Compound, Space group, Case, Theory, Remark, Surface energy γ [J/m2]
rhombohedral Pt3Ni5, R3m, "(11-20) surface, d_slab = 4.0 Å", r2SCAN, doubtful: it includes the strain energy of another functional's geometry, 2.17
tetragonal TiRu2Ni3Al4, P4mm, "(110) surface, d_slab = 4.2 Å", HSE12s, doubtful: it includes the strain energy of another functional's geometry, 2.16
monoclinic YCuSTe, P21/c, "(100) surface, d_slab = 12.4 Å", MACE-MPA-0 (machine-learned potential), -, 0.63
orthorhombic V11Ir, Immm, "(001) surface, d_slab = 6.2 Å", HSE06, doubtful: it includes the strain energy of another functional's geometry, 3.12
monoclinic ScCuSSe, C2/m, "(100) surface, d_slab = 18.6 Å", vdW-DF3-opt1, doubtful: it includes the strain energy of another functional's geometry, 0.49
NaMg2AlSe4, I-42m, "(100) surface, 15.7 Å film", PBEsol, -, 0.59
trigonal WCuAl, P3112, "(0001) surface, d_slab = 8.5 Å", LDA, doubtful: it includes the strain energy of another functional's geometry, 2.12
cubic SrCuGe, P213, "(001) surface, d_slab = 6.5 Å", PBEsol, -, 0.87
tetragonal Fr2SnI4, I4/mmm, "(100) surface, d_slab = 12.3 Å", PBEsol, -, 0.05
tetragonal W6Mo, I4/mmm, "(101) surface, d_slab = 9.4 Å", WC, doubtful: it includes the strain energy of another functional's geometry, 4.30
tetragonal TiNb2Mn3, P4/mmm, "(110) surface, d_slab = 8.5 Å", AM05, doubtful: it includes the strain energy of another functional's geometry, 3.01
monoclinic YScN2, C2/m, "(010) surface, d_slab = 5.0 Å", r2SCAN, -, 2.81
monoclinic AgBi2S3Cl, P21/m, "(010) surface, d_slab = 7.9 Å", PBEsol, -, 0.40
orthorhombic Sc2Te3, Immm, "(010) surface, d_slab = 8.7 Å", BEEF-vdW, doubtful: it includes the strain energy of another functional's geometry, 0.30
monoclinic Pd4Au2Cu5, C2/m, "(100) surface, d_slab = 6.4 Å", r2SCAN, -, 1.68
orthorhombic K3F2Br, Immm, "(100) surface, d_slab = 6.4 Å", PBEsol, -, 0.30
tetragonal Y4Au3Zn, P4/mmm, "(110) surface, d_slab = 5.0 Å", vdW-DF-cx, doubtful: it includes the strain energy of another functional's geometry, 1.47
monoclinic LaPd2Sn2, C2/m, "(010) surface, d_slab = 6.8 Å", HSE06, doubtful: it includes the strain energy of another functional's geometry, 1.16
hexagonal Sc3Au2CuZn3, P-62m, "(10-10) surface, d_slab = 12.2 Å", HSE06, doubtful: it includes the strain energy of another functional's geometry, 1.59
cubic MgRuNiAl, F-43m, "(110) surface, d_slab = 12.6 Å", HSE12, doubtful: it includes the strain energy of another functional's geometry, 2.04
orthorhombic Ca3Mg2In3, Immm, "(010) surface, d_slab = 12.3 Å", r2SCAN, -, 0.65
tetragonal MoRu2Al, P4/mmm, "(110) surface, d_slab = 4.2 Å", r2SCAN, -, 2.54
tetragonal AgAl3, P4/nmm, "(110) surface, d_slab = 10.2 Å", mBEEF, doubtful: it includes the strain energy of another functional's geometry, 1.01
orthorhombic SrMg2Pt, Cmcm, "(001) surface, d_slab = 12.2 Å", vdW-DF-C09, doubtful: it includes the strain energy of another functional's geometry, 1.02
ThCd2, P6/mmm, "(10-11) surface, 15.9 Å film", HSE06, doubtful: it includes the strain energy of another functional's geometry, 0.92
orthorhombic Ti6TaIn5, Cmmm, "(010) surface, d_slab = 6.6 Å", PBEsol, -, 1.45
Sr2Au2Al, Fdd2, "(100) surface, 10.8 Å film", HSEsol, doubtful: it includes the strain energy of another functional's geometry, 0.74
Ti7Mn2, C2/m, "(110) surface, 11.5 Å film", PBEsol, -, 2.32
tetragonal LiNbWO6, P-421m, "(100) surface, d_slab = 4.7 Å", PBEsol, -, 0.76
tetragonal MnGe2, I4/mcm, "(101) surface, d_slab = 13.2 Å", optB86b-vdW, doubtful: it includes the strain energy of another functional's geometry, 1.53
monoclinic Ru2GeSi, P21, "(100) surface, d_slab = 9.5 Å", optB88-vdW, doubtful: it includes the strain energy of another functional's geometry, 1.94
SrPd2Bi, Pna21, "(010) surface, 9.7 Å film", WC, doubtful: it includes the strain energy of another functional's geometry, 0.97